| formula | space group | system | lab value | theory | remark | result |
|---|---|---|---|---|---|---|
| B3 Ru2 | No. 194 | (101̄0) slab, thickness t = 7.5 Å | - | DFT-PBEsol | - | work function φ 5.14 eV |
| Si3 Sn1 | No. 8 | Al on the Sn site (Al_Sn) (site 1 of 3), Al doping level: 11.1% | - | DFT-PBEsol | - | density of states within about 0.4 eV of the Fermi energy 0.100 states/eV per atom |
| Na2 Nb1 O6 Ta1 | No. 146 | - | - | DFT-PBE | - | length of lattice vector a 5.543 Å; unit cell dimension c 13.84 Å |
| Fe3 Ge2 Mn3 | No. 38 | - | - | MACE-MPA-0 (machine-learned potential) | - | bulk modulus 95 GPa |
| Ge3 Sn1 | No. 115 | - | - | DFT-PBEsol | - | density of states within about 0.4 eV of the Fermi energy 0.069 states/eV per atom |
| As1 Ga4 Sb3 | No. 8 | (010) slab, thickness t = 4.3 Å | - | DFT-PBEsol | - | ionization potential (IP) 4.92 eV |
| Ba2 Cu3 Lu1 O6 | No. 123 | neutral Cu monovacancy (V_Cu) (4-fold site), 48 atoms per supercell, pure elements as reference | - | DFT-r2SCAN | doubtful | defect formation energy 1.12 eV |
| H1 Si3 | No. 164 | atomically thin sheet, 2-layer | - | DFT-r2SCAN | - | EA 3.68 eV |
| Ga8 S3 Se5 | - | neutral S monovacancy (V_S) (site 1 of 3) in a sheet, 32 atoms per supercell, pure elements as reference | - | r2SCAN+D3(BJ) | doubtful: it includes the strain energy of another functional's geometry | defect formation energy 3.37 eV |
| CuAu-type LiBi | - | - | band gap = 0 eV (α, L1_0, a metal, no gap) | DFT-PBE | - | calculated Eg 0.00 eV |
| melilite-type Ba₂ZnGe₂O₇ | - | Al on the Ge site (Al_Ge), sublattice concentration 1/4 | - | DFT-r2SCAN | - | substitution energy -0.94 eV |
| alpha-Bi₂Pd | - | (010) slab, thickness t = 8.5 Å | - | DFT-PBEsol | - | work function φ 4.26 eV |